## BiSb₂As₅Te₆ (space group Pm)
MACE-MPA-0 (machine-learned potential) results
volume: 29.3 Å³ per atom